DFT results

With r2SCAN meta-GGA, we obtain for ZrCu2Zn in Fm-3m a permittivity at 633 nm (ε1) of -2.6 and a permittivity at 633 nm (ε2) of 13.